DFT results

sodium tetrafluoroberyllate (Fddd); DFT (r2SCAN); magnetic moment: 0.00 μB/atom
CuYCaBr6 (C2); r2SCAN+rVV10; magnetic moment: 0.00 μB/atom
antimonyl chloride (P4/nmm); r2SCAN+rVV10; magnetic moment: 0.00 μB/atom
Au2LaBaGe2 (P-3m1); DFT (PBE); magnetic moment: 0.00 μB/atom